Calculated properties

r²SCAN+D3(BJ) gives Po$_{3}$TeSe$_{8}$ (C2, No. 5) a mean bond length at the Te site for 2-fold coordination of 2.669 Å and a mean bond length at the Po site for 2-fold coordination of 2.788 Å.

DFT (r2SCAN) predicts that NaAlSnTeSe$_{3}$ (P1, No. 1) has a mean bond length at the Te site for 2-fold coordination of 2.693 Å.

hybrid DFT (HSE06) gives ordered GaAlTe$_{0.5}$Se$_{2.5}$ (P1, No. 1) a mean bond length at the Te site for 2-fold coordination of 2.635 Å.

hybrid DFT (HSE06) predicts that ordered GaAlTe$_{2.5}$Se$_{0.5}$ (P1, No. 1) has a mean bond length at the Te site for 2-fold coordination of 2.638 Å.

r²SCAN+D3(BJ) predicts that PoTe$_{3}$Se$_{8}$ (C2, No. 5) has a mean bond length at the Te site for 2-fold coordination of 2.617 Å and a mean bond length at the Po site for 2-fold coordination of 2.725 Å.

hybrid DFT (HSE06) predicts that ordered BaGa$_{2}$Te$_{0.5}$Se$_{3.5}$ (Pm, No. 6) has a mean bond length at the Te site for 2-fold coordination of 2.612 Å and a mean bond length at the Se site for 2-fold coordination of 2.430 Å.

DFT (r2SCAN) gives Na$_{2}$Al$_{2}$PoTe$_{3}$ (Fmm2, No. 42) a mean bond length at the Te site for 2-fold coordination of 2.648 Å.

DFT (r2SCAN) predicts that In$_{2}$Ga$_{3}$P$_{3}$Te$_{2}$Se (Pmm2, No. 25) has a mean bond length at the Te site for 2-fold coordination of 2.712 Å.